We ran r2SCAN+rVV10 on SiMe3(NHSiMe3) adsorbed on fluorinated α-Al2O3(0001), with 15.3 bridging F per nm² (not dissociated, surface concentration 0.73E14 cm-2) and found that its smallest interatomic distance between non-bonded adsorbate H and surface F atoms is 2.47 angstrom.